First-principles data

| Crystal | Space group | System | Method | Result | expt. |
|---|---|---|---|---|---|
| rhombohedral Al4C3 | R-3m | neutral C vacancy (5-fold site), 28-atom cell | DFT-LDA | calculated width of the largest electronic gap close to EF 1.122 eV; calculated occupied-unoccupied gap 0.000 eV | undoped Al4C3 (R-3m): band gap 3.0 eV (approximate value) |
| In2SeS | R3m | free-standing 2D crystal, 1 ML | rVV10 | electron effective mass m* 0.20 m₀ | - |
| C15 HfZn2 | Fd-3m | neutral O_i defect, 24-atom supercell, Zn-rich conditions | MACE-MPA-0 (machine-learned potential) | formation energy E_f -3.09 eV | - |
| rutile SnO2(001) | - | slab thickness = 6.4 Å | GGA-PBEsol | conduction band minimum below the vacuum level 6.11 eV | SnO2 (P42/mnm): electron affinity 4.8 eV |